Computed values

Ni substituting for W at the Σ7 (321)[-111] symmetric tilt grain boundary in bcc W, one Ni atom per 0.38 nm² of boundary, pulled along its normal at 0 K with the lateral lattice held, 60-site bicrystal 5.5 Å across at its narrowest with boundaries 13 Å apart, strain counted from the clean bicrystal's length, tension positive | RPBE | normal stress (at 0% strain) 5.8 GPa | normal stress (at 3% strain) 15.4 GPa | normal stress (at 6% strain) 23.0 GPa | normal stress (at 9% strain) 28.4 GPa | normal stress (at 9.75% strain) 29.2 GPa
Σ5 (310)[001] symmetric tilt grain boundary in fcc Cu, 0 K tensile test normal to the GB at fixed cross section, bicrystal model with 40 sites, 3.6 Å smallest width and 12 Å GB spacing, plane waves up to 450 eV, elongation relative to the clean bicrystal, tension positive | PBEsol (remark: not fully relaxed) | normal stress (at 17.25% strain) 11.4 GPa | normal stress (at 18% strain) 12.5 GPa
Si substituting for Mo at the Σ9 (114)[1-10] symmetric tilt grain boundary in bcc Mo, 1 Si/(0.21 nm² GB), tension ⊥ GB, T = 0 K, fixed lateral cell, 36-site bicrystal, min. width 4.5 Å, GB–GB distance 14 Å, ε vs. clean bicrystal length, tension > 0 | RPBE | normal stress (at 0% strain) 6.5 GPa | normal stress (at 3% strain) 13.8 GPa | normal stress (at 6% strain) 19.3 GPa | normal stress (at 9% strain) 22.9 GPa | normal stress (at 10.5% strain) 23.6 GPa